Calculated properties

an adatom of Li on free-standing monolayer InSe
functional: HSE06
remark: depends on the cell's size; not checked against measurements
binding energy of the free neutral atom to the sheet (positive if bound): 1.70 eV